Calculated properties

Compound; Space group; Functional; Result
Hf2GaN; P63/mmc; PET-OMat-S (machine-learned potential); bulk modulus 155 GPa
Mg2Hg2BeZn3S8; No. 6; DFT-r2SCAN; mean electron mass 0.21 electron masses